First-principles data

At the r²SCAN level, eta-AuSn4 (#68) (+1.6% biaxial strain in the (001) plane, other dimensions held) shows an average distance from each atom to its closest neighbor of 2.909 Å, a minimum distance from Au to its nearest neighbors of 2.909 Å and a d_max from Au to its first coordination shell of 2.928 Å.